Relaxed structures from a DFT study of interstitial H near the interface of SiO2 on Si0.5Ge0.5(001) strained to Si

They can include metastable forms and reference structures, such as a clean host or a free molecule. Learned potentials proposed many of the starting structures, and made any amorphous part.

A periodic cell (Ge44H7O69Si89, charge -1), relaxed in r2SCAN:
209
Lattice="10.8886 0 0 0 10.8886 0 0.5626 0.159 30.5215" pbc="T T T"
O 2.971 8.165 0.185
O 8.395 2.627 0.267
Si 1.822 7.042 0.561
Si 1.335 1.218 0.708
Si 4.413 4.168 0.662
Si 7.544 7.322 0.742
Si 9.168 9.072 0.728
Si 4.004 9.343 0.662
Si 7.283 1.526 0.752
Si 9.496 3.753 0.76
Si 2.862 5.412 1.937
Si 8.371 5.468 1.943
Ge 0.189 8.185 1.887
Ge 5.685 8.225 1.947
Ge 5.749 2.798 2.049
Si 2.829 10.867 2.017
Si 8.303 10.8 2.092
Ge 0.145 2.649 2.155
Ge 4.27 6.778 3.336
Ge 4.24 1.389 3.357
Si 1.567 4.078 3.406
Ge 9.752 6.78 3.385
Si 1.506 9.511 3.405
Ge 9.653 1.263 3.522
Si 7.074 4.16 3.451
Si 6.925 9.546 3.489
Si 2.907 8.172 4.745
Si 2.918 2.759 4.797
Si 8.358 2.755 4.837
Ge 0.193 5.394 4.841
Ge 5.614 5.425 4.832
Si 8.355 8.176 4.78
Ge 0.169 10.792 4.897
Ge 5.561 10.891 4.861
Ge 1.571 1.364 6.211
Ge 6.994 1.39 6.235
Si 4.232 4.083 6.232
Si 9.692 4.061 6.249
Ge 1.596 6.808 6.208
Ge 7.02 6.818 6.221
Si 4.182 9.51 6.216
Si 9.645 9.478 6.262
Si 2.897 5.416 7.636
Si 8.334 5.399 7.621
Ge 0.179 8.165 7.636
Ge 5.608 8.207 7.623
Si 2.864 10.848 7.626
Si 8.315 10.858 7.633
Ge 0.188 2.733 7.654
Ge 5.617 2.767 7.651
Ge 4.206 1.356 9.01
Si 1.573 4.073 9.047
Ge 9.678 6.763 9.03
Si 1.536 9.523 9.046
Si 6.973 9.544 9.047
Ge 9.658 1.344 9.057
Si 7.01 4.09 9.058
Ge 4.23 6.806 9.053
Si 2.911 2.74 10.444
Si 2.878 8.203 10.45
Si 8.322 8.165 10.391
Ge 5.574 10.886 10.444
Si 8.329 2.748 10.469
Ge 5.625 5.414 10.469
Ge 11.058 5.375 10.451
Ge 11.045 10.837 10.473
Ge 1.56 6.775 11.845
Si 9.614 9.477 11.815
Ge 1.581 1.354 11.851
Ge 6.934 1.398 11.873
Si 4.241 4.07 11.866
Si 9.683 4.063 11.882
Ge 7.026 6.812 11.867
Si 4.19 9.569 11.855
Ge 10.973 8.111 13.21
Ge 5.603 8.241 13.2
Si 8.238 10.8 13.175
Ge 11.087 2.723 13.264
Si 2.927 5.408 13.256
Si 8.358 5.411 13.287
Si 2.881 10.884 13.321
Ge 5.581 2.792 13.372
Ge 9.62 1.245 14.506
Ge 4.282 6.847 14.626
Si 1.469 9.441 14.554
Si 1.605 4.072 14.655
Si 7.036 4.146 14.746
Si 6.93 9.535 14.672
Ge 4.188 1.395 14.82
Ge 9.653 6.774 14.766
Si 10.945 10.714 15.866
Si 8.389 2.654 15.971
Si 2.809 8.162 15.966
Ge 11.14 5.377 16.098
Ge 5.827 5.707 16.125
Si 8.269 8.227 16.09
Si 3.034 2.989 16.219
Ge 5.632 10.885 16.174
O 1.089 0.873 16.589
Si 10.096 3.596 17.257
Si 3.983 9.605 17.345
Si 7.328 1.161 17.424
Si 4.243 4.595 17.359
Si 1.838 6.576 17.401
Si 9.447 9.743 17.372
Si 0.822 1.989 17.735
O 2.315 2.644 17.712
Ge 6.942 7.181 17.788
O 3.079 5.629 17.91
O 8.425 10.923 17.918
H 3.068 10.56 18.031
O 5.024 3.963 18.64
H 9.664 3.993 18.609
O 6.82 2.001 18.728
O 1.119 7.197 18.724
O 10.01 8.953 18.698
Si 5.322 8.556 18.889
O 0.367 1.194 19.068
Si 6.334 3.397 19.393
O 7.558 4.471 19.417
O 9.601 6.407 19.469
Si 10.646 7.66 19.456
Si 8.018 6.024 19.663
O 5.923 9.848 19.729
O 4.703 7.541 20.026
Si 10.946 1.221 20.654
O 5.869 3.103 20.894
O 9.348 1.166 20.982
O 11.045 8.125 20.95
O 0.693 2.586 21.205
O 7.744 6.322 21.245
Si 5.633 10.408 21.23
O 4.648 0.796 21.294
O 0.709 10.755 21.28
O 3.276 2.987 21.517
Si 4.53 7.669 21.64
Si 4.729 2.35 21.755
O 7.039 10.892 21.829
O 1.587 4.957 21.943
Si 10.923 9.42 21.916
O 3.012 7.268 22.015
O 4.919 9.197 22.048
Si 8.594 0.254 22.109
Si 1.803 3.34 22.103
O 9.34 9.705 22.133
O 5.496 6.656 22.427
Si 6.996 6.125 22.683
Si 2.326 6.068 22.865
O 6.975 4.575 23.164
O 5.225 2.53 23.284
O 0.742 9.133 23.326
O 8.735 0.984 23.53
O 1.571 2.794 23.598
O 3.48 5.252 23.648
O 7.654 7.032 23.846
O 1.333 6.681 23.97
Si 6.204 3.513 24.134
H 1.966 3.216 24.371
Si 0.623 8.028 24.504
O 9.982 7.672 24.779
Si 8.098 1.21 24.996
O 7.225 2.574 24.956
O 5.319 4.349 25.197
Si 3.895 5.112 25.203
Si 8.516 7.208 25.215
O 7.172 10.806 25.374
O 2.713 4.218 25.846
O 1.301 8.601 25.831
O 4.04 6.58 25.851
O 9.335 1.392 26.011
O 8.539 5.773 25.965
O 7.935 8.389 26.173
O 5.418 8.843 26.192
H 2.767 10.605 26.305
Si 6.856 9.58 26.401
O 0.719 2.723 26.677
Si 4.532 7.685 26.931
Si 2.117 9.454 26.939
Si 10.127 2.245 27.144
Si 1.929 3.692 27.188
O 9.231 3.567 27.43
Si 8.916 5.168 27.441
O 3.249 8.45 27.554
O 3.026 2.734 27.931
O 5.223 4.216 27.948
O 6.872 10.251 27.883
O 1.456 4.921 28.045
O 10.15 6.015 27.994
O 5.412 6.89 28.042
O 1.101 9.994 28.076
O 5.301 1.508 28.27
O 7.573 5.348 28.339
O 10.32 1.196 28.379
Si 4.498 2.891 28.557
Si 6.002 5.487 28.614
Si 6.131 0.3 28.979
Si 11.005 10.792 29.082
Si 11.325 5.733 29.184
O 1.827 6.561 29.719
O 9.905 9.752 29.68
H 7.757 7.277 29.843
O 5.127 10.254 29.841
O 7.24 0.975 29.936
O 10.94 4.321 29.997
H 2.5 2.23 30.217
O 4.429 3.166 30.157
O 5.752 5.425 30.227
H 10.495 6.634 30.154
O 0.918 0.347 30.414

A periodic cell (Ge44H7O69Si89, net moment 1 μB), relaxed in r2SCAN:
209
Lattice="10.8886 0 0 0 10.8886 0 0.5626 0.159 30.5215" pbc="T T T"
O 2.873 8.147 0.143
O 8.388 2.656 0.26
Si 4.404 4.134 0.635
Si 1.7 7.073 0.595
Si 3.944 9.309 0.634
Si 1.321 1.231 0.717
Si 9.148 9.088 0.749
Si 7.292 1.529 0.768
Si 9.454 3.773 0.847
Si 7.507 7.338 0.765
Si 2.808 5.383 1.875
Ge 5.629 8.219 1.95
Si 8.317 5.484 2.003
Ge 0.146 8.218 1.97
Si 2.816 10.866 2.009
Ge 5.728 2.786 2.052
Si 8.289 10.808 2.12
Ge 0.116 2.629 2.184
Ge 4.213 6.753 3.312
Ge 4.224 1.377 3.365
Si 1.542 4.075 3.405
Ge 9.719 6.779 3.436
Si 1.496 9.541 3.437
Si 7.026 4.147 3.478
Si 6.888 9.543 3.49
Ge 9.629 1.254 3.562
Si 2.884 8.164 4.749
Si 2.896 2.755 4.796
Ge 5.563 5.423 4.838
Si 8.313 8.181 4.801
Si 8.329 2.752 4.86
Ge 0.178 5.387 4.861
Ge 0.152 10.798 4.936
Ge 5.539 10.888 4.876
Ge 1.556 1.372 6.232
Si 4.202 4.074 6.245
Ge 1.576 6.807 6.223
Ge 6.981 6.813 6.229
Si 4.162 9.5 6.225
Ge 6.97 1.384 6.254
Si 9.671 4.056 6.265
Si 9.619 9.475 6.28
Si 8.307 5.397 7.627
Ge 0.156 8.16 7.65
Ge 5.584 8.203 7.64
Si 2.847 10.843 7.634
Ge 0.167 2.732 7.673
Ge 5.592 2.763 7.665
Si 2.876 5.412 7.65
Si 8.296 10.856 7.651
Ge 4.188 1.348 9.023
Ge 9.656 6.756 9.039
Ge 9.641 1.339 9.073
Si 1.554 4.072 9.063
Si 6.991 4.086 9.068
Ge 4.212 6.799 9.068
Si 1.518 9.519 9.055
Si 6.955 9.539 9.061
Si 8.307 8.16 10.402
Si 2.895 2.735 10.454
Si 8.312 2.745 10.48
Ge 5.61 5.409 10.481
Ge 11.04 5.373 10.463
Si 2.862 8.2 10.459
Ge 11.031 10.834 10.486
Ge 5.559 10.882 10.457
Si 9.603 9.471 11.826
Ge 1.568 1.349 11.863
Ge 6.921 1.394 11.883
Si 4.229 4.062 11.876
Si 9.67 4.057 11.893
Ge 1.547 6.771 11.854
Ge 7.014 6.807 11.877
Si 4.176 9.563 11.865
Ge 10.966 8.107 13.219
Ge 5.593 8.237 13.209
Si 8.226 10.796 13.183
Ge 11.076 2.719 13.274
Si 2.916 5.404 13.263
Si 8.348 5.407 13.295
Si 2.872 10.879 13.331
Ge 5.568 2.785 13.383
Ge 9.61 1.238 14.513
Ge 4.275 6.841 14.633
Si 1.465 9.434 14.564
Si 1.599 4.067 14.663
Si 6.921 9.53 14.682
Ge 4.179 1.385 14.833
Si 7.027 4.139 14.752
Ge 9.649 6.769 14.77
Si 10.941 10.71 15.871
Si 8.381 2.648 15.976
Si 2.81 8.158 15.976
Ge 11.136 5.375 16.104
Ge 5.824 5.701 16.128
Si 8.274 8.226 16.09
Si 3.03 2.985 16.227
Ge 5.624 10.876 16.19
O 1.09 0.876 16.579
Si 10.088 3.595 17.257
Si 7.324 1.153 17.432
Si 4.242 4.59 17.365
Si 1.839 6.57 17.404
Si 3.985 9.589 17.372
Si 9.448 9.741 17.381
Si 0.814 1.988 17.727
O 2.307 2.642 17.719
Ge 6.954 7.172 17.784
O 3.078 5.624 17.919
O 8.421 10.917 17.926
H 3.069 10.541 18.061
O 5.026 3.959 18.645
H 9.663 3.985 18.613
O 6.82 1.994 18.739
O 1.126 7.198 18.727
O 10.009 8.949 18.709
Si 5.35 8.542 18.902
O 11.235 1.185 19.052
Si 6.336 3.392 19.395
O 7.561 4.464 19.426
O 9.612 6.401 19.478
Si 10.653 7.657 19.459
Si 8.029 6.016 19.658
O 5.952 9.837 19.741
O 4.771 7.515 20.054
Si 10.942 1.223 20.638
O 5.867 3.101 20.898
O 9.35 1.166 20.996
O 11.063 8.124 20.953
O 0.685 2.599 21.174
O 7.757 6.317 21.245
Si 5.655 10.402 21.237
O 4.661 0.783 21.292
O 0.719 10.767 21.268
O 3.272 2.97 21.514
Si 4.727 2.337 21.746
Si 4.579 7.661 21.662
O 1.599 4.966 21.914
Si 10.949 9.427 21.905
O 7.053 10.892 21.857
O 3.053 7.267 22.017
Si 8.611 0.244 22.121
Si 1.796 3.345 22.07
O 4.951 9.192 22.066
O 9.365 9.7 22.146
O 5.538 6.664 22.489
Si 7.034 6.093 22.684
Si 2.342 6.068 22.838
O 7.006 4.532 23.139
O 5.216 2.517 23.282
O 0.793 9.152 23.311
O 8.764 0.958 23.556
O 1.537 2.818 23.572
O 3.488 5.234 23.622
O 7.736 6.939 23.874
O 1.357 6.683 23.956
Si 6.221 3.487 24.108
H 1.991 3.226 24.317
Si 0.679 8.05 24.484
O 10.034 7.73 24.792
Si 8.117 1.199 25.008
O 7.219 2.545 24.957
O 5.364 4.359 25.172
Si 3.941 5.111 25.158
Si 8.595 7.188 25.22
O 7.226 10.784 25.43
O 2.772 4.198 25.823
O 4.062 6.569 25.829
O 1.375 8.603 25.817
O 9.345 1.451 26.028
O 8.741 5.783 26.03
O 7.939 8.32 26.185
O 5.443 8.836 26.209
Si 6.897 9.54 26.426
H 2.851 10.583 26.366
O 0.793 2.674 26.671
H 9.84 9.832 26.721
Si 4.569 7.656 26.919
Si 2.175 9.425 26.958
Si 2.068 3.553 27.126
Si 10.189 2.227 27.157
O 9.397 3.601 27.517
Si 9.002 5.178 27.511
O 3.279 8.386 27.574
O 3.161 2.609 27.846
O 5.326 4.154 27.927
O 6.936 10.158 27.931
O 5.449 6.836 28.015
O 1.66 4.764 28.105
O 1.157 9.953 28.105
O 10.222 6.031 28.191
O 5.423 1.451 28.256
O 10.384 1.176 28.383
O 7.64 5.35 28.358
Si 4.61 2.82 28.527
Si 6.052 5.45 28.605
Si 6.187 0.224 29.003
Si 0.612 5.529 29.063
Si 11.042 10.754 29.091
O 9.93 9.728 29.69
O 1.428 6.722 29.786
O 5.117 10.212 29.826
H 7.766 7.269 29.856
O 7.276 0.903 29.979
O 4.455 3.122 30.113
O 10.928 4.47 30.13
H 2.455 2.274 30.224
O 5.766 5.386 30.207
O 0.942 0.327 30.422

A periodic cell (Ge44H7O69Si89, net moment 1 μB), relaxed in r2SCAN:
209
Lattice="10.8886 0 0 0 10.8886 0 0.5626 0.159 30.5215" pbc="T T T"
O 2.907 8.188 0.122
O 8.45 2.738 0.217
Si 4.422 4.105 0.647
Si 1.331 1.252 0.711
Si 7.353 1.602 0.747
Si 9.107 9.109 0.749
Si 3.982 9.357 0.666
Si 1.807 7.141 0.759
Si 7.495 7.354 0.786
Si 9.467 3.844 0.924
Si 2.835 5.35 1.887
Si 8.292 5.511 2.045
Ge 0.105 8.245 1.965
Ge 5.634 8.245 1.972
Si 2.823 10.896 2.008
Ge 5.763 2.797 2.057
Si 8.291 10.84 2.099
Ge 0.12 2.627 2.189
Ge 4.215 6.77 3.321
Ge 4.241 1.395 3.365
Si 1.546 4.07 3.411
Si 1.508 9.549 3.42
Si 7.027 4.16 3.504
Ge 9.714 6.797 3.456
Si 6.907 9.572 3.488
Ge 9.619 1.266 3.57
Si 2.876 8.174 4.738
Si 2.911 2.769 4.792
Si 8.319 8.215 4.797
Si 8.327 2.769 4.863
Ge 0.183 5.389 4.859
Ge 5.564 5.428 4.853
Ge 0.154 10.8 4.922
Ge 5.545 10.894 4.876
Ge 1.567 1.376 6.218
Ge 1.581 6.814 6.22
Ge 6.994 6.832 6.225
Si 4.162 9.503 6.217
Ge 6.975 1.394 6.256
Si 4.201 4.082 6.255
Si 9.672 4.061 6.266
Si 9.623 9.487 6.282
Si 2.873 5.417 7.648
Si 8.307 5.405 7.617
Ge 0.157 8.167 7.641
Ge 5.584 8.211 7.63
Si 2.847 10.844 7.623
Si 8.296 10.862 7.646
Ge 0.172 2.735 7.66
Ge 5.593 2.771 7.662
Ge 4.186 1.351 9.013
Ge 9.654 6.763 9.03
Si 1.52 9.523 9.045
Ge 9.642 1.346 9.064
Si 1.554 4.074 9.054
Si 6.994 4.093 9.058
Ge 4.211 6.806 9.059
Si 6.956 9.544 9.052
Si 2.892 2.738 10.444
Si 2.861 8.206 10.449
Si 8.304 8.166 10.392
Ge 5.556 10.884 10.446
Si 8.313 2.753 10.469
Ge 5.609 5.412 10.47
Ge 11.037 5.375 10.45
Ge 11.03 10.836 10.474
Ge 1.546 6.773 11.841
Si 9.6 9.476 11.815
Ge 1.566 1.351 11.852
Ge 6.92 1.398 11.87
Si 4.226 4.065 11.864
Si 9.668 4.062 11.883
Ge 7.012 6.81 11.866
Si 4.174 9.566 11.856
Ge 10.963 8.111 13.205
Ge 5.589 8.24 13.197
Si 8.223 10.799 13.171
Ge 11.073 2.722 13.261
Si 2.913 5.405 13.25
Si 8.344 5.409 13.284
Si 2.868 10.882 13.321
Ge 5.564 2.787 13.371
Ge 9.607 1.242 14.501
Si 1.595 4.07 14.65
Ge 4.269 6.845 14.62
Si 1.46 9.437 14.553
Si 7.022 4.141 14.738
Si 6.915 9.535 14.669
Ge 4.173 1.388 14.823
Ge 9.644 6.774 14.755
Si 10.934 10.712 15.858
Si 8.373 2.651 15.963
Si 2.804 8.161 15.965
Ge 11.131 5.382 16.086
Ge 5.815 5.701 16.114
Si 8.266 8.229 16.076
Si 3.022 2.987 16.217
Ge 5.617 10.878 16.18
O 1.081 0.871 16.58
Si 10.079 3.606 17.236
Si 7.318 1.156 17.42
Si 4.234 4.593 17.353
Si 1.834 6.571 17.39
Si 3.978 9.591 17.363
Si 9.438 9.743 17.365
Si 0.8 1.999 17.709
O 2.295 2.647 17.711
Ge 6.942 7.175 17.768
O 3.073 5.627 17.913
O 8.414 10.919 17.919
H 3.065 10.543 18.059
O 5.017 3.962 18.637
H 9.66 3.992 18.596
O 6.813 1.994 18.732
O 1.118 7.195 18.717
O 10.001 8.952 18.695
Si 5.341 8.544 18.894
O 11.203 1.212 19.041
Si 6.33 3.395 19.38
O 7.555 4.465 19.418
Si 10.643 7.658 19.438
O 9.601 6.404 19.472
Si 8.015 6.021 19.636
O 5.94 9.842 19.739
O 4.769 7.522 20.061
Si 10.918 1.247 20.624
O 5.862 3.107 20.888
O 11.053 8.128 20.935
O 9.331 1.198 21.009
O 0.671 2.614 21.168
O 7.734 6.325 21.226
Si 5.636 10.416 21.225
O 0.693 10.783 21.243
O 4.636 0.794 21.281
O 3.263 2.994 21.505
Si 4.716 2.35 21.728
Si 4.575 7.678 21.664
O 1.588 4.984 21.903
Si 10.921 9.44 21.867
O 7.028 10.922 21.851
O 3.046 7.288 22.026
Si 8.588 0.255 22.111
Si 1.785 3.363 22.054
O 4.94 9.21 22.069
O 9.336 9.707 22.105
O 5.532 6.687 22.509
Si 7.03 6.109 22.67
Si 2.319 6.09 22.829
O 6.997 4.551 23.141
O 5.201 2.531 23.269
O 0.756 9.179 23.282
O 8.742 0.927 23.569
O 1.528 2.841 23.562
O 3.456 5.26 23.633
O 7.766 6.954 23.846
O 1.31 6.703 23.933
Si 6.207 3.496 24.094
H 1.987 3.257 24.298
Si 0.661 8.086 24.456
O 7.205 2.551 24.945
O 10.027 7.803 24.854
Si 8.081 1.191 25.008
O 5.346 4.362 25.163
Si 3.931 5.121 25.156
Si 8.583 7.22 25.21
O 7.168 10.792 25.444
O 2.757 4.221 25.837
O 4.066 6.575 25.842
O 1.424 8.649 25.753
O 9.31 1.437 26.036
O 8.748 5.808 26.011
O 7.871 8.324 26.169
O 5.368 8.877 26.327
Si 6.857 9.557 26.458
H 2.965 10.535 26.471
O 0.79 2.649 26.648
Si 4.537 7.635 26.968
Si 2.162 9.414 26.961
Si 10.179 2.217 27.141
Si 2.067 3.519 27.113
O 9.423 3.618 27.502
Si 8.994 5.185 27.482
O 3.162 8.263 27.636
O 3.169 2.594 27.831
O 5.326 4.149 27.92
O 6.976 10.176 27.953
O 1.634 4.71 28.125
O 5.411 6.82 28.059
O 1.095 9.924 28.059
O 5.431 1.445 28.233
O 10.229 6.038 28.167
O 7.637 5.36 28.327
O 10.381 1.177 28.369
Si 4.619 2.809 28.523
Si 6.054 5.433 28.62
H 2.123 7.296 28.89
Si 6.229 0.259 29.017
Si 0.602 5.529 29.032
Si 11.037 10.76 29.09
O 1.592 6.829 29.587
O 9.931 9.738 29.685
O 7.317 1 29.942
H 7.742 7.253 29.883
O 5.17 10.247 29.851
O 4.467 3.107 30.105
H 2.438 2.322 30.225
O 5.788 5.357 30.216
O 11.002 4.734 30.306
O 0.993 0.334 30.374

A periodic cell (Ge44H7O69Si89, charge -1), relaxed in r2SCAN:
209
Lattice="10.8886 0 0 0 10.8886 0 0.5626 0.159 30.5215" pbc="T T T"
O 0.037 0.373 0.183
O 2.887 8.146 0.166
O 8.397 2.684 0.291
Si 4.372 4.159 0.625
Si 1.694 7.094 0.595
Si 3.931 9.335 0.625
Si 9.144 9.112 0.729
Si 1.258 1.281 0.769
Si 7.295 1.549 0.755
Si 7.5 7.362 0.758
Si 9.471 3.799 0.858
Si 2.806 5.419 1.893
Ge 5.628 8.257 1.949
Ge 5.713 2.803 2.029
Si 8.312 5.511 1.995
Ge 0.135 8.242 1.964
Si 2.782 10.878 1.999
Si 8.293 10.827 2.111
Ge 0.145 2.724 2.242
Ge 4.206 1.395 3.345
Ge 4.222 6.785 3.313
Ge 9.713 6.803 3.432
Si 1.488 9.551 3.44
Ge 9.64 1.282 3.545
Si 1.558 4.145 3.457
Si 7.019 4.16 3.46
Si 6.89 9.576 3.489
Si 2.903 2.776 4.803
Si 8.329 2.77 4.846
Ge 5.567 5.44 4.831
Si 2.884 8.185 4.752
Si 8.311 8.207 4.798
Ge 5.528 0.026 4.867
Ge 0.169 5.435 4.886
Ge 0.148 10.819 4.931
Ge 1.556 1.388 6.228
Ge 6.969 1.404 6.244
Si 4.21 4.093 6.247
Ge 1.578 6.841 6.239
Ge 6.984 6.829 6.224
Si 4.163 9.522 6.223
Si 9.665 4.073 6.261
Si 9.618 9.496 6.278
Si 8.306 5.413 7.627
Ge 5.585 8.218 7.634
Si 2.846 10.86 7.635
Si 8.292 10.873 7.646
Ge 0.165 2.748 7.668
Ge 5.599 2.781 7.665
Si 2.877 5.428 7.65
Ge 0.156 8.189 7.658
Ge 4.191 1.363 9.019
Ge 9.659 6.77 9.036
Ge 9.641 1.352 9.069
Si 1.555 4.083 9.059
Si 6.995 4.101 9.07
Ge 4.215 6.813 9.066
Si 1.52 9.539 9.062
Si 6.957 9.55 9.056
Si 8.308 8.171 10.399
Si 2.896 2.746 10.452
Si 8.315 2.756 10.479
Ge 5.61 5.42 10.481
Ge 11.042 5.383 10.458
Si 2.863 8.21 10.459
Ge 11.03 10.849 10.488
Ge 5.559 10.891 10.451
Si 9.606 9.479 11.824
Ge 1.572 1.359 11.862
Ge 6.922 1.4 11.878
Si 4.231 4.069 11.876
Si 9.675 4.065 11.89
Ge 1.552 6.775 11.85
Ge 7.018 6.815 11.875
Si 4.18 9.57 11.863
Ge 10.97 8.11 13.214
Ge 5.594 8.241 13.207
Si 8.224 10.8 13.177
Ge 11.081 2.727 13.273
Si 2.919 5.408 13.265
Si 8.351 5.412 13.292
Si 2.874 10.885 13.329
Ge 5.569 2.786 13.381
Ge 9.613 1.24 14.501
Ge 4.281 6.843 14.633
Si 1.474 9.431 14.559
Si 1.605 4.068 14.667
Si 7.031 4.139 14.746
Si 6.923 9.531 14.678
Ge 4.181 1.385 14.836
Ge 9.656 6.77 14.765
Si 10.946 10.71 15.854
Si 8.388 2.649 15.967
Si 2.818 8.159 15.979
Ge 11.139 5.374 16.104
Ge 5.829 5.695 16.126
Si 8.279 8.226 16.08
Si 3.03 2.979 16.237
Ge 5.623 10.87 16.19
O 1.098 0.887 16.541
Si 10.094 3.59 17.254
Si 7.328 1.152 17.417
Si 4.247 4.586 17.37
Si 1.843 6.569 17.403
Si 3.998 9.576 17.388
Si 9.455 9.742 17.367
Si 0.81 1.97 17.715
O 2.304 2.627 17.725
Ge 6.973 7.158 17.773
O 3.084 5.623 17.914
O 8.426 10.917 17.906
H 3.08 10.53 18.073
O 5.036 3.96 18.648
H 9.669 3.977 18.61
O 6.827 1.995 18.718
O 1.128 7.201 18.718
O 10.009 8.94 18.685
Si 5.381 8.518 18.904
O 11.199 1.124 19.002
Si 6.352 3.39 19.39
O 7.576 4.461 19.404
O 9.618 6.397 19.465
Si 10.654 7.658 19.453
Si 8.038 6.01 19.666
O 6.013 9.807 19.723
O 4.833 7.485 20.059
Si 10.961 1.194 20.605
O 5.906 3.09 20.892
O 11.053 8.13 20.936
O 9.382 1.178 21.015
O 0.748 2.576 21.052
O 4.718 0.752 21.241
O 7.763 6.298 21.248
Si 5.713 10.376 21.221
O 0.742 10.747 21.235
O 3.321 2.888 21.495
Si 4.782 2.293 21.734
O 1.743 4.937 21.662
Si 4.614 7.647 21.67
O 7.097 10.886 21.839
Si 10.975 9.42 21.917
Si 1.84 3.337 21.961
O 3.075 7.283 21.974
Si 8.644 0.26 22.148
O 5.004 9.177 22.051
O 9.397 9.72 22.168
O 5.564 6.658 22.516
Si 2.3 6.052 22.697
Si 7.067 6.095 22.714
O 7.017 4.534 23.163
O 5.273 2.468 23.262
O 0.825 9.133 23.296
O 1.478 2.917 23.472
O 8.747 0.99 23.575
O 3.401 5.291 23.61
O 1.075 6.564 23.584
O 7.811 6.947 23.867
Si 6.212 3.482 24.117
H 1.922 3.307 24.234
Si 0.742 7.935 24.405
O 10.083 7.808 24.862
Si 8.091 1.205 25.036
O 7.209 2.566 24.995
O 5.285 4.337 25.12
Si 3.885 5.143 25.138
Si 8.644 7.238 25.24
O 7.178 10.795 25.412
O 1.758 8.162 25.574
O 2.71 4.218 25.785
O 4.093 6.556 25.85
O 8.766 5.825 26.05
O 9.304 1.424 26.075
O 7.919 8.359 26.17
O 5.393 8.858 26.232
H 1.942 10.364 26.284
Si 6.847 9.552 26.42
O 0.733 2.711 26.655
Si 4.459 7.709 26.939
Si 2.015 3.58 27.096
Si 1.749 9.125 27.085
Si 10.156 2.226 27.188
O 9.343 3.605 27.53
Si 8.96 5.188 27.527
H 0.517 8.391 27.487
O 3.195 8.414 27.614
O 3.111 2.65 27.83
O 5.258 4.198 27.928
O 6.909 10.206 27.915
O 5.375 6.893 28.047
O 1.615 4.803 28.069
O 5.387 1.501 28.282
O 7.57 5.378 28.327
O 10.148 6.019 28.28
O 10.379 1.2 28.419
Si 4.548 2.86 28.524
O 1.473 10.19 28.538
Si 5.986 5.503 28.59
Si 6.17 0.266 28.992
Si 0.592 5.54 29.068
Si 11.093 10.838 29.22
O 9.941 9.75 29.691
O 1.42 6.714 29.813
H 7.74 7.269 29.86
O 5.133 10.249 29.851
O 7.275 0.947 29.96
O 4.372 3.166 30.116
H 2.396 2.165 30.159
O 10.974 4.453 30.152
O 5.734 5.408 30.207
